First-principles data

DFT-r2SCAN predicts that Cd6HgTe7 (I-4m2, tetragonal) has an average electron effective mass of 0.07 m0. LAK gives Cd3MgPo4 (P-43m, cubic) (remark: doubtful: the gap is so narrow that the bands may be inverted) an average electron effective mass of 0.02 m0. DFT-HSE06 gives MoMg3O6 (C2/m, monoclinic) an average electron effective mass of 1.22 m0. DFT-r2SCAN predicts that Mg4TiSnO8 (P-1) has an average electron effective mass of 1.17 m0. DFT-HSE06 predicts that MgNa2Cl2Br2 (Cmmm, orthorhombic) has an average electron effective mass of 0.36 m0. DFT-PBEsol predicts that TlNa2AsO4 (I-42m, tetragonal) (with the lattice vectors of Na2TlPO4) has an average electron effective mass of 0.71 m0. MS1 predicts that SiH8 (I-4m2) (at 1 GPa) (remark: doubtful) has an average electron effective mass of 0.78 m0. DFT-r2SCAN predicts that stannite Cu2CdSiTe4 (I-42m) (+1.2% biaxial strain in the (110) plane) (remark: doubtful) has an average electron effective mass of 0.21 m0. DFT-r2SCAN gives NaCP (Cm, monoclinic) (external pressure of 0.5 GPa) an average electron effective mass of 0.60 m0. r²SCAN+D3(BJ) gives C2N4O4Se3 (C2/c, monoclinic) an average electron effective mass of 2.09 m0. rVV10 gives C2H12N12O4 (C2/c, monoclinic) (external pressure of 1 GPa) an average electron effective mass of 8.68 m0. r²SCAN+D3(BJ) predicts that C18H4Cl4N4S4 (P-1, triclinic) (remark: doubtful) has an average electron effective mass of 1.68 m0. optB88-vdW predicts that NbCu3S4 (P-43m, cubic) (with the lattice vectors of Cu3VS4) has an average electron effective mass of 1.20 m0. DFT-r2SCAN gives Bi2MgO4 (C2/m, monoclinic) (with the lattice vectors of CdBi2O4) (remark: doubtful) an average electron effective mass of 0.54 m0. HSE06+D3 gives C6H8O4 (P1) (+2.4% biaxial strain in the (010) plane) (remark: doubtful) an average electron effective mass of 2.78 m0. mBJ predicts that BiScPb2O6 (R-3, rhombohedral) (-0.75% strain applied along the [0001] axis) has an average electron effective mass of 0.56 m0.